Computed values

Crystal	Symmetry	System	Theory	Remark	Result
0.25 ML O(hcp)/Ru(0001)-(2×2)	-	surface Ru atom (bonded to O and 9 Ru, and to Ru of the adsorbate; 1.1 Å below the adsorbate-free surface's top heavy atom) beside the adsorbed product of the step RuCp2 → Ru(C5H5)* + C5H5*, 0.99 nm⁻² coverage	r²SCAN ΔSCF on r²SCAN+rVV10 geometries	its lab check passed, but had no case like this; the product may have lower forms	Ru 3d5/2 binding energy (referenced to the Fermi level, calibrated to one measured line) 280.09 eV; Ru 3d5/2 core-level shift with respect to the substrate line 0.10 eV; initial-state component of the Ru 3d5/2 binding energy shift with respect to the substrate line 0.17 eV; ΔBE_final(Ru 3d5/2) vs. substrate peak -0.07 eV
a-HfO2 (6.7 OH/nm²)	-	reaction C5H13O2Si* + H2O → C5H14O3Si + H* at a full inhibitor layer of trimethoxy(propyl)silane (bound by Si(nPr)(OMe)3 + H* → SiC5H13O2* + CH4O; 2.5 per nm²), 1.19 nm² supercell	rev-vdW-DF2//r²SCAN+rVV10	r2SCAN+rVV10 missed its lab check on layers' densities and losses; a higher saddle may lie on the way; one patch of a glass that a learned potential made	ETS − EIS, with the adsorbed state as initial state (IS) 1.40 eV; TS energy relative to separated reactants 0.84 eV
Si-doped InP (F-43m, 7.3×10²⁰ cm⁻³, 3.7% of P sites substituted)	-	regular array of uncharged dopant atoms, r2SCAN+rVV10-optimized cell of the undoped host, spin-orbit effects omitted	r2SCAN	not checked against measurements	energy difference between the valence band edge and the Fermi level (Ev − EF) 0.191 eV; conduction band minimum relative to the Fermi level 1.157 eV
F-doped silicon oxide (SiOF) with 7 at.% F (amorphous Si36F8O68 model)	-	one H2 molecule, closest guest–host pair H···O at 2.39 Å, in one cell's bottleneck, bounded by a ring of 12 Si plus 12 O and centred 2.5 Å from the nearest atom of the glass without the guest	PBE0-D3(BJ) on r²SCAN+rVV10 geometries	not checked against measurements; the glass is a bond-switching model	Ea for permeation (highest transition state on the easiest route through the glass vs. the free gas) -0.01 eV; diffusion energy barrier ΔE_diff (top of the easiest pathway through the glass, with the lowest-energy site as zero) 0.13 eV
monoclinic zirconia	-	nitrogen atom occupying an oxygen lattice site (NO), 0 charge state, spin-1/2, at the O site with 3 Zr neighbors at an average distance of 2.09 Å, near-C1 symmetry	r²SCAN on HSE06 geometries	this charge is never the stable one	net spin magnetization summed over all N sites 0.83 electrons; net spin magnetization summed over all O sites 0.18 electrons; net spin magnetization summed over all Zr sites -0.01 electrons
a-InGaZnO (In:Ga:Zn = 3:1:1)	-	O atom (neighbours In at 2.09 Å (which has 6 O), In at 2.14 Å (6 O), In at 2.18 Å (6 O), In at 2.48 Å (5 O)), defect-free quenched configuration #4, spectral broadening 1 eV, measured ZnO peak used as the energy calibration standard	r²SCAN with half a core hole	not checked against measurements; a learned potential made the glass	O K-edge σ_abs at peak 1 of 2 0.83 Mb; X-ray absorption cross-section σ at the 2nd of 2 O K-edge peaks 1.02 Mb
B-niobium pentoxide	-	silicon atom occupying an oxygen lattice site (SiO), Wyckoff position 8f, coordinated by 2 Nb at 1.94 Å on average	DD-RSH-CAM	this charge state isn't settled	shortest Si–O separation, defect charge +6 1.74 angstrom; Δr(Si) from the lattice site, q = +6 2.16 angstrom; shortest Si–O separation, defect charge +3 1.74 angstrom; Δr(Si) from the lattice site, q = +3 1.99 angstrom
amorphous Ga-Zn oxide (Ga:Zn = 5:1)	-	O atom (bonded to 3 Ga at 1.84 to 2.15 Å), defect-free, quenched sample 1	r²SCAN with semicore states	such values missed their lab check; a learned potential made the glass	C_Q (e²qQ/h) of ¹⁷O 5.91 MHz
HBr-treated bixbyite In2O3(111) (bare before treatment, 3.4 HBr/nm² adsorbed)	-	1.78 nm² surface cell	rev-vdW-DF2//r²SCAN+rVV10	-	modification-induced vacuum level shift, measured against the potential deep inside the slab 0.74 eV
dipolar dissociation (DD) channel e⁻ + NiOI → I⁻ + [NiO]⁺ + e⁻ (gas phase)	-	-	PBE0-D3(BJ)//ωB97X-D3(BJ)	not checked against measurements	thermodynamic threshold energy at 0 K 8.60 eV
wurtzite BaO	-	SG P63/mmc, σij = 0	r²SCAN+rVV10	not checked against measurements; the wurtzite cell's phonons weren't tested	lattice constant along the shortest axis 4.521 angstrom; middle value of the three lattice constants 4.522 angstrom; longest lattice parameter 5.555 angstrom; V per formula unit 49.18 Å^3; maximum ionic displacement relative to the ideal sites 0.64 angstrom
amorphous In-Ga-Zn oxide (In:Ga:Zn = 2:1:2)	-	O atom (bonded to 3 In; 2.96 Å from the defect) at an O vacancy holding two H (charge 0; as two H on metals; the missing O was bonded to 2 In, 1 Ga and 1 Zn; nearest metals Zn at 1.9 Å, In at 2.2 Å, Ga at 2.3 Å, In at 2.6 Å and Zn at 3.1 Å)	r2SCAN	not checked against measurements; a learned potential made the glass; includes a lasting rearrangement of the glass; with the core hole its sign may differ	initial-state O 1s core-level shift (CLS) from the mean O binding energy in the defect-free film -0.25 eV; O 1s binding energy shift without final-state effects, relative to the same atom in the absence of the defect 0.13 eV
HfSiO4	I41/amd	interstitial W	r²SCAN with HSE06 band edges	a lower state may be missing; an unsure finite-size correction	ZPL (e⁻ capture at q = +3) 4.10 eV; E_rel (e⁻ capture at q = +3) 0.92 eV; mean phonon energy of the q → q − 1 electron-capture transition with q = +3 76 meV; Huang–Rhys factor (lower bound) for electron capture in the +3 charge state 12.1; classical electron capture barrier ΔEb (initial charge +3) 2.74 eV; emission FWHM at 300 K for electron capture in charge state +3 0.66 eV
a-InGaZnO (In:Ga:Zn = 5:1:3)	-	O atom (of a hydroxyl; neighbours Ga at 1.90 Å (which has 4 O), Zn at 1.99 Å (4 O); H at 0.966 Å; 0.97 Å from the defect) at interstitial H (charge +1; as a hydroxyl; nearest metals Ga at 2.4 Å, Zn at 2.5 Å, Zn at 2.6 Å, Zn at 3.1 Å and Ga at 3.2 Å)	r2SCAN	such values missed their lab check; a learned potential made the glass; includes a lasting rearrangement of the glass; the sign means little, as η is near 1	C_Q (e²qQ/h) of ¹⁷O 7.10 MHz; quadrupolar asymmetry 0.97
gas-phase reaction HfEt(NMe2)3 → HfH(NMe2)3 + C2H4	-	-	ωB97M-V//PBE0-D3(BJ)	not checked against measurements	ΔH‡ (298 K), one step 146.5 kJ/mol; ΔG‡ (298 K, 1 bar), one step 151 kJ/mol; ΔG‡ (500 K, 1 bar), one step 153 kJ/mol; ΔG‡ (700 K, 1 bar), one step 156 kJ/mol
splitting of adsorbed CH3C(CH)N into adsorbed CH2C(CH)N and one hydrogen adatom on the silicon-terminated (10-11) plane of hexagonal MoSi2	-	-	harmonic transition-state theory on optB88-vdW//rev-vdW-DF2	the same calculation in rev-vdW-DF2 missed its lab check on barriers	log10 of the forward rate coefficient in s⁻¹ at 200 °C 3.6; log10 of the forward rate coefficient in s⁻¹ at 300 °C 5.2; log10 of the forward rate coefficient in s⁻¹ at 400 °C 6.3; 300 °C reverse rate constant per site at unit coverages, log10(k/s⁻¹) 6.8